Computed values

| Crystal | Case | Theory | Smallest-magnitude principal value of the ¹⁷O hyperfine tensor [MHz] | ¹⁷O A-tensor eigenvalue of intermediate magnitude [MHz] | Oxygen-17 hyperfine interaction tensor eigenvalue farthest from zero [MHz] | Core contribution to the ¹⁷O Fermi contact term [MHz] |
|---|---|---|---|---|---|---|
| α-aluminum(III) oxide | Tc_{Al} center, charge +1, spin 3/2, about C3 symmetry, nucleus: O with 3 Al at 1.86 to 2.01 Å and 1 Tc at 1.96 Å, 1.96 Å from the atom with the most spin, mean of 3 alike | HSE06 hybrid DFT | -3.39 | 4.72 | -6.52 | 3.60 |